compound, symmetry, case, theory, remark, result
product complex of the gas-phase silylation Ru(CH3)Cp(CO)2 + SiH4 → Ru(SiH3)(CH3)(CO)2 + CpH, -, calculated as a singlet, PBE0-D3(BJ)//ωB97X-D3(BJ), not checked against measurements, enthalpy at 298 K relative to the separated reactants 34.9 kJ/mol
low-density a-InGaZnO4 (ρ = 4.75 g/cm³), -, "Ga atom (bonded to 4 O; 3.21 Å from the defect) at an O vacancy holding two H (charge +2; as one H on metal and a hydroxyl; the missing O was bonded to 2 In and 1 Ga; nearest metals Ga at 1.7 Å, In at 2.0 Å, In at 2.3 Å, In at 3.6 Å and Zn at 4.6 Å)", LAK on r²SCAN geometries, such values missed their lab check; a learned potential made the glass, quadrupole coupling C_Q of ⁷¹Ga 9.1 MHz
non-crystalline In-Zn oxide of metal composition In:Zn = 1:2, -, "O atom (bonded to 3 Zn; 2.81 Å from the defect) at an O vacancy holding two H (charge 0; as two H on metals; the missing O was bonded to 4 In; nearest metals In at 2.3 Å, In at 2.6 Å, In at 2.6 Å, In at 2.8 Å and Zn at 3.0 Å)", DFT (r2SCAN), such values missed their lab check; a learned potential made the glass, quadrupole coupling C_Q of ¹⁷O 3.60 MHz; field-gradient asymmetry η 0.04
3R-MoS2, -, substitutional Zn impurity at the Mo site (Zn_Mo), DD-RSH-CAM, -, "distance from the Zn atom to its nearest neighbour, S (charge 0) 2.47 Å; displacement of the Zn atom from the lattice site (charge 0) 0.06 Å; distance from the Zn atom to its nearest neighbour, S (charge -1) 2.46 Å; displacement of the Zn atom from the lattice site (charge -1) 0.03 Å; distance from the Zn atom to its nearest neighbour, S (charge -2) 2.46 Å; displacement of the Zn atom from the lattice site (charge -2) 0.05 Å"
gaseous TiH2F2, -, name: difluorodihydridotitanium, ωB97M-V//ωB97X-D3(BJ), -, Ti 3d share of the extra electron's orbital in the relaxed anion 89 %; share of the extra electron's orbital in the relaxed anion that lies outside the free atoms' occupied shells 7 %; root-mean-square radius of the extra electron's orbital in the relaxed anion 1.1 Å
model 2 of the SiO2/Si(001) interface, -, mean line of the regular Si atoms inside the Si in a stack, r²SCAN ΔSCF on HSE06 geometries, one small model of the interface, "core-level Si 2p binding energy (from the valence band maximum of Si, calibrated to one measured line) 99.29 eV"
alpha-Al2O3, R-3c, "interstitial C, net spin 0 μB at charge +2 and 1 μB at charge +1, in a metastable form at charge +2", DFT (r2SCAN), the same atoms are lower as another defect; one charge is never the lowest (negative U); such values missed their lab check, "relaxation energy (charge +2, from the geometry of charge +1) 1.77 eV; Huang Rhys factor (charge +2, from the geometry of charge +1) 24; effective phonon energy (charge +2, along the +2/+1 configuration coordinate) 69 meV; effective phonon energy (charge +1, along the +2/+1 configuration coordinate) 58 meV; emission width at 0 K (hole capture at charge +1) 0.59 eV"
the aqueous equilibrium [WOF4(H2O)] + HF ⇌ [WF5(OH)] + H2O, -, -, LC-ωPBE-D3(BJ)/SMD//B3LYP-D4 with no outer waters, "not checked against measurements, and ωB97M-V/SMD's mean absolute error on binding constants is 8.1 log units", log10 of the equilibrium constant at 25 °C -8.4
Cu, Fm-3m, "Cl-Cl pair (Cl on Cu's site), 108-site supercell", RPBE on rescaled r²SCAN geometries, "not checked against measurements; the two sharing one site, which wasn't tried, may be lower; the interaction reaches far, so further shells and periodic images may matter; only an order of magnitude, with no vibrational entropy", "log10 of the equilibrium pairing constant (the pairs' concentration over the product of the lone atoms', all per host atom, in dilute solution at 100 °C) 8.2; log10 of the equilibrium pairing constant (the pairs' concentration over the product of the lone atoms', all per host atom, in dilute solution at 400 °C) 4.9"
one added water molecule (whole or as two hydroxyls) in amorphous In-Ga-Zn oxide (In:Ga:Zn = 3:2:1), -, "at a site beside a void where it rests at charge 0 as two hydroxyls, with O bonded to In at 2.19 Å, In at 2.27 Å, In at 2.38 Å, and O bonded to Ga at 1.96 Å, Ga at 2.02 Å", DFT (r2SCAN), "a learned potential made the glass; not checked against measurements, and a related check on crystals missed; one site in one model", energy as two hydroxyls less that as the whole molecule -0.18 eV
amorphous AlF3, -, "reaction Al* + 3 F* + 3 CH4(g) → Al vacancy + Al(CH3)3(g) + 3 HF(g) at a top Al atom (originally bonded to 5 F), 1.39 nm² surface cell", rev-vdW-DF2//r²SCAN+rVV10, r2SCAN+rVV10 missed its lab check on which materials etch; one site of one small amorphous model, overall reaction energy per atom removed 9.42 eV
methylated amorphous SiO2 with 2.8 Si-CH3/nm² and 1.4 OH/nm² (model of SiOCH), -, "ethanethiol adsorbed, 1.45 nm² supercell", rev-vdW-DF2//r²SCAN+rVV10, not checked against measurements; one patch of a glass that a learned potential made; the slab may have a lower form, molecular adsorption energy (negative if bound) -0.61 eV